Calculated properties

With LAK on r2SCAN geometries, we obtain for an O atom (bonded to 2 In and 2 Ga; 3.39 Å from the defect) at an O vacancy with one H 3.3 Å away (charge -1; as H on metal; the missing O was bonded to 1 In and 2 Ga; the metals nearest to the vacant site are In at 1.5 Å, Ga at 1.7 Å, Ga at 2.7 Å, Ga at 3.5 Å and In at 3.7 Å) in amorphous indium-gallium oxide (1:1 In:Ga) (remark: such values missed their lab check; a learned potential made the glass; metals trap two of the electrons, and in HSE06 such forms are almost never as stable as charge +1) a quadrupole coupling C_Q of ¹⁷O of 3.27 MHz.
Calculations on the exchange reaction Ta(CH₃)₂Br₃(g) + Al(CH₃)₃(g) → Ta(CH₃)₃Br₂(g) + Al(CH₃)₂Br(g) with CCSD(T)//ωB97X-D3(BJ) (remark: not checked against measurements) yield a reaction enthalpy at 298 K of -18.8 kJ/mol.
Calculations on Sc_{Hf} in monoclinic HfO₂ (charge +1, spin 1, about C1 symmetry, nucleus: Sc with 7 O at 2.11 to 2.21 Å, part of the defect, 2.16 Å from the atom with the most spin) with r2SCAN on HSE06 geometries (remark: a lower, rearranged state exists) yield a net spin on the atom (in its Voronoi cell) of -0.019 electrons.
Calculations on a ferroelectric o-phase (Pca21) HfO₂ (111) layer between two grounded Ru (0001) contacts (6 cation planes thick, hcp Ru strained to fit the film, abrupt single-domain model, polarization counted from cubic fluorite, polarized from bottom to top, with one O vacancy just above cation plane 4 from the bottom (by its place in the cubic fluorite), on a site that is fourfold in the bulk, one per 45 Å², neutral cell) with PBEsol with a finer k-mesh on r2SCAN+rVV10 geometries (remark: not checked against measurements) yield a vacancy formation energy (relative to O2 at 0 K, uncorrected) of 6.20 eV.
With transition-state theory on RPBE//r2SCAN+rVV10, we obtain for the etch step (*C)2(*CH)CH + H2O(g) → (*C)2(*CH)C(OH) + H2(g) (H2O replacing H) on diamond(100)-(2×1), with one H on each dimer atom (1.01 nm² cell) (remark: r2SCAN+rVV10 missed its lab check on barriers) a log10 of the rate of crossing the barrier in s⁻¹ (from the gas at 1 Torr, per free site, 25 °C) of -66.2, a log10 of the rate of crossing the barrier in s⁻¹ (from the gas at 1 Torr, per free site, 250 °C) of -35.7 and a log10 of the rate of crossing the barrier in s⁻¹ (from the gas at 1 Torr, per free site, 600 °C) of -19.2.
With transition-state theory on RPBE with r2SCAN+rVV10's prefactor, we obtain for one Ge atom adsorbed on the (111) face of TiN terminated by NH in place of every atom of the next N plane (remark: the same calculation in r2SCAN+rVV10 missed its lab check on barriers; an idealized termination) a rate per path of hopping in the easiest direction (25 °C) of 4100 s⁻¹, a rate per path of hopping in the easiest direction (100 °C) of 270000 s⁻¹, a rate per path of hopping in the easiest direction (250 °C) of 3.2e+07 s⁻¹ and a rate per path of hopping in the easiest direction (400 °C) of 4.6e+08 s⁻¹.
With r2SCAN meta-GGA, we obtain for an O atom (of a hydroxyl; neighbours In at 2.10 Å (which has 5 O), In at 2.23 Å (5 O), In at 2.36 Å (6 O); H at 1.018 Å; 1.02 Å from the defect) at an O vacancy holding two H (charge +2; as one H on metal and a hydroxyl; the missing O was bonded to 2 In and 1 Zn; nearest metals Zn at 1.9 Å, In at 2.3 Å, In at 2.5 Å, Zn at 2.7 Å and In at 3.4 Å) in amorphous indium-zinc oxide (5:1 In:Zn) (remark: such values missed their lab check; a learned potential made the glass; the sign means little, as η is near 1) a quadrupole coupling C_Q of ¹⁷O of -3.52 MHz and a field-gradient asymmetry η of 0.95.
With r2SCAN ΔSCF, we obtain for the In_{Ge}-S_{Ge} complex in diamond-cubic Ge (space group Fd3̄m) (at the measured lattice, charge +1, atom: Ge with 3 Ge at 2.45 to 2.47 Å and 1 S at 2.47 Å, 2.5 Å from the defect) (remark: such values missed their lab check; one k-point can split like atoms by about 0.3 eV; less sure, as charge may have moved towards the hole) a core-level Ge 2p binding-energy shift (relative to the perfect crystal) of 0.83 eV and a final-state (screening) part of the Ge 2p shift (relative to the perfect crystal) of -0.02 eV.
With r2SCAN meta-GGA, we obtain for an O atom (bonded to 4 In; 3.85 Å from the defect) at interstitial H (charge +1; as a hydroxyl; nearest metals Zn at 2.5 Å, In at 2.6 Å, In at 2.6 Å, In at 3.3 Å and Zn at 3.4 Å) in amorphous In-Ga-Zn oxide (In:Ga:Zn = 4:1:1) (remark: such values missed their lab check; a learned potential made the glass) a quadrupole coupling C_Q of ¹⁷O of -3.08 MHz and a field-gradient asymmetry η of 0.67.
With r2SCAN on HSE06 geometries, we obtain for the B_{N}-N_{B} complex in hexagonal BN (at the measured lattice, charge -1, spin 1/2, about C1 symmetry, nucleus: B with 2 N at 1.44 to 1.49 Å and 1 B at 1.60 Å, with the most spin) (remark: this charge is never the stable one) a quadrupole coupling eQVzz/h of ¹¹B of 2.69 MHz and a net spin on the atom (in its Voronoi cell) of 0.288 electrons.
Calculations on Al on Si's site next to Ti on Hf's site in HfSiO4 (space group I41/amd) (charge +1, spin 1, about C1 symmetry, nucleus: Ti with 8 O at 1.94 to 2.35 Å, part of the defect, 4.49 Å from the atom with the most spin) with HSE06 hybrid DFT (remark: not checked against measurements; the sign means little, as η is near 1) yield a quadrupole coupling eQVzz/h of ⁴⁷Ti of -37.3 MHz and a field-gradient asymmetry η of 0.95.
With ωB97M-V//ωB97X-D3(BJ), we obtain for the gas-phase ion-pair formation e⁻ + Mg(NHMe)(NEtMe) → Mg(NHMe)⁻ + NEtMe⁺ (rearranged) + e⁻ (remark: not checked against measurements) a thermochemical threshold energy at 0 K of 7.08 eV.
With HSE06 hybrid DFT, we obtain for Co_{Ge} in cristobalite-like GeSe₂ (space group I4̄2d) (remark: this method missed its lab check on levels) an emission width at 300 K (electron capture at charge -1) of 0.28 eV.
Calculations on diffusion of interstitial Cu in argutite (GeO₂) (path: the lowest for long-range travel along one line, charge +1) with r2SCAN meta-GGA (remark: a rival form or path lies close; not checked against measurements) yield a migration barrier at a hydrostatic volume change of -1.5% of 0.111 eV, a migration barrier at a hydrostatic volume change of +1.5% of 0.081 eV, a migration barrier at -2% biaxial strain in the (001) plane of 0.179 eV, a migration barrier at +2% biaxial strain in the (001) plane of 0.030 eV, a migration barrier at -1% strain under uniaxial stress along [100] in the most favourable orientation of 0.106 eV and a migration barrier at +1% strain under uniaxial stress along [100] in the most favourable orientation of 0.088 eV.
With r2SCAN+rVV10, we obtain for antipolar Pbca HfO₂ co-doped with 6.25% La on the cation sublattice and 3.12% H on the anion sublattice (zero stress, one Hf₃₀La₂O₆₂H₂ special quasirandom structure (SQS)) (remark: not checked against measurements) an energy relative to the polar Pca21 phase of -12.4 meV per formula unit.
Calculations on the Mg_{Ga}-Si_{Ga} complex in monoclinic Ga₂O₃ (charge 0, at a 6-fold site of Ga and a 4-fold site of Ga, C1 symmetry, local vibrational mode: the 3rd highest of 4, mainly a stretch of O-Si) with RPBE at r2SCAN's lattice (remark: its lab check passed, but had no case like this) yield a harmonic wavenumber of 848 cm-1.
With HSE06 on r2SCAN geometries, we obtain for an O atom (bonded to 1 In and 3 Zn at 1.94 to 2.24 Å) (the lower in coupling of 2 such) in amorphous indium-zinc oxide (1:5 In:Zn) (sample 5, generated by quenching, no defect introduced) (remark: such values missed their lab check; a learned potential made the glass) a quadrupole coupling C_Q of ¹⁷O of -2.08 MHz.
With HSE06 on r2SCAN geometries, we obtain for a Zn atom (bonded to 3 O; to 4 O without the defect; 2.78 Å from the defect) at an O vacancy (charge 0; the missing O was bonded to 1 In and 3 Zn; nearest metals Zn at 1.8 Å, Zn at 1.9 Å, In at 2.2 Å, Zn at 2.8 Å and Zn at 3.4 Å) in amorphous In-Zn oxide (In:Zn = 1:3) (remark: such values missed their lab check; a learned potential made the glass) a quadrupole coupling C_Q of ⁶⁷Zn of 54.5 MHz.
With DFT (PBEsol), we obtain for the band of the S-H stretch of SH bonded to Mo (one mode per cell) at the reacting site after the step O-MoCl4* + H2S → O-MoCl3(SH)* + HCl (earlier: MoCl5 binds at O-H and loses Cl as HCl) on α-cristobalite SiO₂(101) slab bearing 4.9 single silanols (≡Si-OH) per square nanometer of surface (simulation cell of 1.6 nm²) (remark: such values missed their lab check in r2SCAN+rVV10; the product may have lower forms) a harmonic wavenumber of 2524 cm-1.
With LAK with a full core hole on r2SCAN geometries, we obtain for an O atom (neighbours Ga at 1.81 Å (which has 4 O), Zn at 1.88 Å (4 O), Zn at 2.05 Å (4 O); 2.63 Å from the defect) at an O vacancy (charge +2; the missing O was bonded to 2 In and 1 Ga; nearest metals In at 2.3 Å, Ga at 2.7 Å, In at 2.8 Å, Ga at 3.1 Å and Ga at 3.3 Å) in amorphous In-Ga-Zn oxide (In:Ga:Zn = 1:4:1) (remark: such values missed their lab check; a learned potential made the glass) a shift of the onset of the O K-edge absorption (relative to the same atom without the defect) of -0.45 eV and a shift of the centroid of the O K-edge absorption (relative to the same atom without the defect) of 0.08 eV.
Calculations on Ag_{Al} in w-AlN (charge +1, spin 3/2, about C3v symmetry, nucleus: N with 4 Al at 1.88 to 1.89 Å, 4.78 Å from the atom with the most spin, mean of 3 alike) with PBEsol on HSE06 geometries yield an isotropic ¹⁴N hyperfine coupling a of 0.58 MHz, an axial ¹⁴N hyperfine coupling b (A∥ = a + 2b) of 0.60 MHz, a quadrupole coupling eQVzz/h of ¹⁴N of -0.08 MHz and a net spin on the atom (in its Voronoi cell) of 0.033 electrons.
With r2SCAN+rVV10 on rev-vdW-DF2 geometries, we obtain for an ordered monolayer of the thiol C11H25NS (R-SH → RS* + ½ H2, R = 11-aminoundecyl) on bare Al(111) (3.63 molecules per nm², 1 per cell) (remark: not checked against measurements) a work function of the uncoated surface of 4.17 eV.
With r2SCAN on r2SCAN+rVV10 geometries, we obtain for a surface O atom (bonded to H and Ti, and to B of the adsorbate; donating an H bond to O; 0.1 Å below the adsorbate-free surface's top heavy atom) beside intact adsorbed BF3 on OH-terminated anatase TiO₂(001) (4.7 terminal OH nm⁻²) (surface coverage 0.78 nm⁻²) (remark: the real surface's full reconstruction is left out) a Bader charge of O (ground state) of -1.37 e and a Bader charge of O (with the core hole, counting its charge) of -0.83 e.
With RPBE on rescaled r2SCAN geometries, we obtain for a free-standing 0.63 nm thick (10-11) film of Re (space group P63/mmc) (6 atomic layers, both faces Re-terminated and cut 0.35 Å above the next layer, 300 K, current along [11-2-3]) (remark: not checked against measurements) a ballistic conductance per width of 7.18 G₀/nm, a ballistic conductance per cross-sectional area of 0.873 ×10¹⁵ S/m², a ratio to the bulk's ballistic conductance per area of 0.633 and a ratio to the bulk's conductivity (at the same constant relaxation time) of 0.277.